When Ca2CuB (space group R3m) is calculated with DFT (PBEsol), the bulk modulus B is 32 GPa.